First-principles data

r2SCAN+SOC predicts that the (11-20) surface of Cd4SnS3Te2 [R3m] (8.3 Å film) (remark: doubtful: it includes the strain energy of another functional's geometry) has a specific surface energy of 0.14 J/m^2. DFT-HSE06 gives a (100) thin film of YbCuSb2 (~13 Å thick, outermost Yb replaced by Y) a work function φ of 4.13 eV. PET-OMAD-S (machine-learned potential) gives the Sc2HfCu (110) surface [P4/mmm, no. 123] (6.7 Å thin film) a specific surface energy of 1.33 J/m^2. r2SCAN+rVV10 gives a neutral Se interstitial (Se_i) in Ac2MnO2Se2 [P-1, no. 2] (supercell size: 28 atoms, reference: pure elements) (remark: doubtful: it includes the strain energy of another functional's geometry) an energy of formation of 1.42 eV. DFT-r2SCAN predicts that the Rb2RhCo2S4 (110) surface [Fmmm, no. 69] (7.4 Å thin film) has a specific surface energy of 0.85 J/m^2. HSE12 gives a (110)-oriented surface of lead diselenide (PbSe2) [Pa-3, no. 205] (5.1 Å thin film) a calculated band gap E_g of 2.04 eV. DFT-HSE06 predicts that the HfPd2Si2 (100) surface [I4/mmm, no. 139] (7.8 Å thin film) (remark: doubtful: it includes the strain energy of another functional's geometry) has a specific surface energy of 1.86 J/m^2. DFT-PBEsol predicts that the TiAu2 (101) surface [I4/mmm, no. 139] (6.3 Å thin film) has a specific surface energy of 2.11 J/m^2. DFT-HSE06 gives Nb3Ag2 [I4/mmm] a calculated band gap E_g of 0.00 eV. DFT-r2SCAN predicts that the B2NP (11-20) surface [R3m, no. 160] (5.8 Å thin film) has an ionization energy of 5.30 eV. DFT-HSE06 gives a 2D slab of Ti2MnTe6 a near-Fermi-level density of states (DOS, window half-width ≈ 0.4 eV) of 0.234 states/eV per atom, an electron spin polarization in an energy window around E_F of 46.54 % and a maximum atom-resolved spin moment of 4.142 μ_B. DFT-PBEsol gives As replacing Se (As_Se) (next to 6 Pb) in Pb3Sn2S3Se2 [Cm, no. 8] (1/6 substitution) an energy of substitution of 1.43 eV.